First-principles data

crystal; space group; system; functional; remark; result
Si/Ti-terminated (131) surface of C54-type TiSi2 with an adsorbed CH3 layer (lattice constants a < b < c); -; A = 1.11 nm²; optB88-vdW//rev-vdW-DF2; "not checked against measurements; the surface itself rearranges"; "average adsorption energy per adsorbate at a coverage of 10.0 nm⁻² (negative if bound) -1.93 eV; average adsorption energy per adsorbate at a coverage of 10.9 nm⁻² (negative if bound) -1.78 eV"
non-crystalline In-Ga oxide of metal composition In:Ga = 1:5; -; "Ga atom (with a share of the trapped electrons; neighbours O at 1.88, 1.91 and 2.07 Å; nearest metal In at 2.81 Å; 1.28 Å from the defect) at an O vacancy (charge 0; the missing O was bonded to 1 In and 3 Ga; nearest metals Ga at 1.3 Å, In at 2.2 Å, Ga at 2.4 Å, Ga at 3.0 Å and In at 3.5 Å)"; HSE06 ΔSCF on r2SCAN geometries; "not checked against measurements; a learned potential made the glass"; Ga 2p BE shift vs. mean Ga BE of the defect-free film -0.50 eV
solution-phase equilibrium [Ag(C3H4N2)(H2O)2]⁺ ⇄ [Ag(C3H4N2)(OH)] + H⁺ + H2O (solvent: water); -; ligand, in any protonation state: imidazole; ωB97M-V/C-PCM//B3LYP-D4 with no outer waters and a literature proton hydration energy; the same calculation in ωB97M-V/SMD missed its lab check; dissociation constant (pKa, 25 °C) 8.9
H–Si(100)(2×1) with one Si–H bond per dimer atom; -; "O atom (in CH3O2; bonded to H and C) of reacted HCOOH (turned into CH3O2 (with H from the slab, on Si)), coverage 0.85 × 10¹⁴ cm⁻²"; HSE06 ΔSCF on r2SCAN+rVV10 geometries; "not checked against measurements; other products may be lower"; ΔBE(O 1s) vs. O bonded to H and C in HCOOH(g) -3.16 eV
atomic Ne (one atom) on free-standing graphene with a single-ring hexavacancy lined by 6 N atoms in place of its rim carbons; -; -; r2SCAN+rVV10; r2SCAN+rVV10 missed its lab check on the few such cases measured; "saddle-point energy for passage through the sheet, referenced to the gas phase 0.043 eV; physisorption energy (negative if bound) -0.083 eV; energy difference between the permeation transition state and the physisorbed state 0.126 eV"
Ge-doped polar orthorhombic (Pca2_1) ZrO2 with Ge on 6.25% of the cation sites and uncompensated vacancies on 1.56% of the O sites; -; fully relaxed, one Zr30Ge2O63 SQS, uniform switching through the tetragonal P4_2/nmc structure; HSE06 on r2SCAN+rVV10 geometries; -; theoretical energy gap (at the transition state) 4.03 eV
clean Ge(001)-(2×1) with a top layer of Si; -; "reaction SiHCl3(g) → SiHCl2* + Cl* (dissociative adsorption; the two halves go to facing atoms of two dimer rows) at whichever two nearby dimer atoms give the lowest path (bare Si and bare Si), surface supercell of 2.56 nm²"; r2SCAN+rVV10; -; "change in activation energy on including ZPE, with the adsorbed state as the initial state 0.00 eV; ZPE(TS) − ZPE(separated reactants) 0.00 eV; zero-point energy correction to the adsorption energy before reaction 0.01 eV; ZPE correction to the reaction energy, separated reactants → product 0.02 eV"
isolated neutral N–P diatomic system; -; most stable electronic state found within the spin-unrestricted approach; scalar-relativistic r2SCAN; -; "N_α − N_β at R = 0.35 Å 2; N_α − N_β at R = 0.4 Å 2; N_α − N_β at R = 0.45 Å 2; N_α − N_β at R = 0.5 Å 2; N_α − N_β at R = 0.6 Å 2; N_α − N_β at R = 0.7 Å 2"
non-crystalline In-Ga oxide of metal composition In:Ga = 1:1; -; "O atom (bonded to 1 In and 2 Ga; to 2 In and 2 Ga without the defect; 2.78 Å from the defect) at an O vacancy holding one H (charge -1; as H on metal; the missing O was bonded to 1 In and 2 Ga; nearest metals In at 1.5 Å, Ga at 1.7 Å, Ga at 2.7 Å, Ga at 3.5 Å and In at 3.7 Å)"; r2SCAN; "such values missed their lab check; a learned potential made the glass; metals trap two of the electrons, and in HSE06 such forms are almost never as stable as charge +1"; "electric quadrupole coupling constant C_Q of the O-17 nucleus 6.14 MHz; asymmetry parameter of the nuclear quadrupole interaction 0.08"
amorphous In-Ga-Zn-O (In:Ga:Zn = 5:1:6); -; Ga atom (bonded to 4 O at 1.82 to 1.88 Å), undefected host, quenched structure no. 4; r2SCAN with semicore states; "such values missed their lab check; a learned potential made the glass"; ⁷¹Ga QCC (C_Q) 28.2 MHz
solid In(py)Br3; -; molecular crystal, space group Pbca, 8 formula units per primitive cell; rev-vdW-DF2; "this method missed its lab check on differences between like compounds; the crystal's structure is less sure, from a coarse mesh; this functional's sublimation energies depend on the pseudopotentials"; "E_sub (no ZPE or thermal corrections) 117.2 kJ/mol; subl. enthalpy (298 K) 111.8 kJ/mol; intermolecular cohesive energy (molecules fixed in their crystal conformation) 120.9 kJ/mol; negative of the monomer deformation energy in the crystal (−E_def) -3.7 kJ/mol"
cubic trimolybdenum silicide; Pm-3n; random distribution of silicon vacancies, Si-site fraction 48%, overall site fraction 12.0/100; PBEsol; -; "closest Si···Si contact 4.05 Å; d_min(Si–Mo) 2.64 Å; closest Mo···Mo contact 2.31 Å"
Al segregated to the coincidence interface between Cu(001) and TiN(001); -; substituting at the Cu site of greatest compression, areal density one solute per 0.83 nm², 13:9 cell matching, rotation angle 33.7°, TiN in-plane strains of 1.5% and 1.5%; r2SCAN; "not checked against measurements; an idealized interface, with no sites tried inside the TiN"; E_seg relative to a substitutional site in bulk Cu (negative if bound) -0.09 eV
thermal ALD of Ir on Ir(111) using IrCl(CO)3 and Zn(C2H5)2; -; doses: 10 Pa for 2 s then 100 Pa for 10 s, with 5 s purges; a mean-field microkinetic model on optB88-vdW//rev-vdW-DF2 (worse than guessing on published processes); "this model missed its lab check; the model has no sink for the precursor's carbon, so any that stays limits growth; no growth of Ir, with solid C favoured; that may be false, as this functional puts deposition too far uphill"; net Ir growth per cycle at 100 °C 0.11 atoms/nm²
bare β-Si3N4 (0001) surface; -; reacted GaMe3 (split into Ga (on N) and 3 × CH3 (on Si)), coverage 0.67 × 10¹⁴ cm⁻²; r2SCAN on r2SCAN+rVV10 geometries; "the surface is metastable, as it has a lower form; other products may be lower"; E_vac(with adsorbate) − E_vac(without adsorbate) -0.50 eV
hydroxyl-terminated α-Al2O3(0001), 15.3 bridging OH per nm²; -; "reaction O-AlMe2* + H2O → O-AlMe(OH)* + CH4 (co-reactant's ligand exchange; following O-H* + AlMe3 → O-AlMe2* + CH4; the grafted Al is bonded to one O and one OH of the surface), surface supercell of 1.37 nm²"; ωB97M-V//r2SCAN+rVV10; not checked against measurements; "adsorption energy of the reactant before it reacts (negative values mean binding) -0.65 eV; energy change on going from the separated reactants to the separated products -1.59 eV; energy change from the separated reactants to the separated products, at the energetically preferred site found -1.79 eV; E_rxn with the gaseous product still adsorbed, relative to the separated reactants -1.75 eV; energy required to desorb the gaseous product 0.16 eV"
gaseous Rh(MeCp)(CO)2; -; name: dicarbonyl(methylcyclopentadienyl)rhodium; ωB97X-D3(BJ); -; zero-point vibrational energy (ZPVE) 3.530 eV
amorphous In-Ga-Zn oxide (In:Ga:Zn = 3:2:1); -; "Ga atom (bonded to 4 O; 3.20 Å from the defect) at an O vacancy holding two H (charge +2; as one H on metal and a hydroxyl; the missing O was bonded to 2 In and 1 Zn; nearest metals In at 1.9 Å, Zn at 2.3 Å, In at 2.6 Å, Ga at 2.9 Å and Ga at 3.3 Å)"; r2SCAN; "not checked against measurements; a learned potential made the glass; without the cell's charged background, about 0.2 eV higher per unit of positive charge; with the core hole its sign may differ"; "ΔE_B(Ga 1s, initial state) with respect to the pristine-film Ga average -0.28 eV; ΔE_B(Ga 1s, initial state) with respect to the same site in the defect-free cell 0.38 eV"
Al(CH3)3F adsorbed on Mo(321); -; -; r2SCAN+rVV10//rev-vdW-DF2; "the same calculation in rev-vdW-DF2 missed its lab check; a bond is so stretched that an adsorbate may be little more than its pieces"; ΔE_form (ref. Al(s), CH4(g), HF(g), H2(g)) -1.86 eV
the reaction 33/2 Mo(s) + MoCp(CO)2(NO)(g) → 7 Mo2C(s) + Mo2N(s) + 3/2 MoO2(s) + 5/2 H2(g); -; -; r2SCAN+rVV10//rev-vdW-DF2; this method missed its lab check, putting depositions too far uphill; "reaction energy from total electronic energies -10.81 eV; Δ_rG at 200 °C, p_i = 1 bar for every gas -11.68 eV; Δ_rG at 300 °C, p_i = 1 bar for every gas -11.70 eV; Δ_rG at 400 °C, p_i = 1 bar for every gas -11.74 eV"
the gas-phase dissociative ionization e⁻ + AlH2Br → AlHBr⁺ + H + 2 e⁻; -; -; B2GP-PLYP-D3(BJ)//ωB97X-D3(BJ); not checked against measurements; minimum energy thermochemically required for the reaction at 0 K 10.72 eV
short-circuited RuAl(110)/Hf0.5Zr0.5O2(001)/RuAl(110) capacitor with a ferroelectric Pca2_1 film; -; t_FE = 6 cation layers, ordered alloy, RuAl (CsCl type) strained to match the FE, single domain, abrupt electrode/FE interfaces, P = 0 for cubic fluorite; spin-polarized r2SCAN+rVV10 on geometries relaxed without spin; "the same calculation in r2SCAN+rVV10 missed its lab check; the film is so thin that its interfaces distort its middle; includes any change in the interface's bonding"; switching-induced shift of the electron injection barrier (P away from minus toward the electrode) 0.10 eV
anatase-phase TiO2 with 1 Ti replaced by P and 1 O replaced by N in a cell of 8 formula units; -; most stable arrangement identified, P1 cell fully relaxed at 0 GPa, ideal anatase axis convention with a ≤ b; LDA; the same calculation in PBEsol on the r2SCAN+rVV10 structure missed its lab check; "high-frequency dielectric constant along a 6.67; electronic dielectric constant ε_∞ along b 5.96; optical permittivity ε_∞ along c 5.88"
H_O in low-density a-InGaZnO4 (5.24 g/cm³); -; Ga–H–Zn bridge in charge state -1, Ga–H 1.63 Å, H–Zn 1.76 Å, min. H···O separation 2.65 Å; r2SCAN; "a learned potential made the glass; this method's wavenumbers just missed their lab check"; "harmonic ν_max of H 1804 1/cm; net Bader charge of H -0.45 e"
free-standing 1T-HfS2 monolayer with Co at the Hf site; -; -; r2SCAN+rVV10; "a lower bound, as the guest's own compounds aren't counted; not checked against measurements"; "neutral defect formation energy under Hf-rich conditions, with μ_Co referenced to hcp Co 5.76 eV; neutral defect formation energy under S-rich conditions, with μ_Co referenced to hcp Co 0.56 eV"
wurtzite gallium nitride; P63mc; Er(Ga) defect, neutral charge state, defect density 1×10²⁰ cm⁻³; r2SCAN + T-matrix and Boltzmann transport; this method missed its lab check; "average phonon-defect scattering rate at 1 THz due to force-constant changes only 0.14 ns⁻¹; average phonon-defect scattering rate at 1.5 THz due to force-constant changes only 0.79 ns⁻¹; average phonon-defect scattering rate at 2 THz due to force-constant changes only 2.9 ns⁻¹; average phonon-defect scattering rate at 3 THz due to force-constant changes only 31 ns⁻¹; average phonon-defect scattering rate at 4 THz due to force-constant changes only 79 ns⁻¹; average phonon-defect scattering rate at 6 THz due to force-constant changes only 19 ns⁻¹"
gaseous TaS2⁻; -; singlet, anion of: tantalum disulfide; PBE0-D3(BJ)//ωB97X-D3(BJ); -; singlet–triplet electronic energy gap (E_T − E_S) 0.14 eV
m-ZrO2 (-101) slab in vacuum (P21/c, 8 cation layers); -; F substituted for O at 2 F per O, 3 O replaced per 35 Å² on each face; PBEsol on r2SCAN+rVV10 geometries; not checked against measurements; "surface energy (mean of both faces, relative to the crystal and free HF and H2O at 0 K) -0.90 J m⁻²; E_form referenced to monoclinic P21/c bulk and free molecular HF and H2O at 0 K -248.0 meV per cation; formation energy of the F-substituted slab from the clean slab and HF with loss of H2O, per O replaced by 2 F (negative if favourable) -1.649 eV; absolute vacuum-level difference between the two surfaces 0.00 eV"
oxygen vacancy in amorphous In–Ga–Zn–O (In:Ga:Zn = 1:2:1); -; 171-atom cell, configuration 8; DD-PBE0 + transition-state theory with r2SCAN prefactors; "a learned potential made the glass; not checked against measurements; corrected for the glass's own relaxation"; "activation energy E_a for diffusion of the defect with charge +2 between 100 and 400 °C 1.32 eV; log10 D_0 (cm²/s), q = +2, 100–400 °C -1.6"
gas-phase reaction e + BH2(OH) → BH(OH) + H⁺ + 2e; -; -; B2GP-PLYP-D3(BJ)//ωB97X-D3(BJ); not checked against measurements; minimum energy thermochemically required for the reaction at 0 K 17.93 eV
non-crystalline In-Ga oxide of metal composition In:Ga = 3:1; -; "In atom (bonded to 5 O; 3.79 Å from the defect) at interstitial H (charge +1; as a hydroxyl; nearest metals Ga at 2.5 Å, In at 2.7 Å, Ga at 2.9 Å, Ga at 3.2 Å and In at 3.2 Å)"; r2SCAN; "such values missed their lab check, which had only other elements; a learned potential made the glass"; "indium-115 quadrupolar coupling C_Q -163 MHz; asymmetry parameter of the nuclear quadrupole interaction 0.42"
reaction Ti(CH3CH(CH3)O)3(NH3)* → Ti(CH3CH(CH3)O)3(NH2)* + H* on N/Ti-terminated TiN(100); -; -; RPBE//rev-vdW-DF2; -; activation energy from the adsorbed reactant 0.66 eV